## PdGeS3 (C2/m), Ga substituting for Ge, 1 in 6
SevenNet-0 (machine-learned potential) results
remark: doubtful: it includes the strain energy of another functional's geometry
substitution energy: -0.3 eV

## (110)-oriented Mo6NbTaTi surface (Fmm2, #42), 8.6 Å film
HSE12s results
electron work function: 4.1 eV